DFT results

Calculations on MgNiIr5CdB2 (P2/m) with r2SCAN (remark: the magnetic order is undecided) yield a largest atomic moment of 0.86 μB, a magnetisation of 0.09 T, a size of the spin polarisation at Fermi level of 10 % and a lead of parallel spins over the best other order of -1 meV per magnetic atom.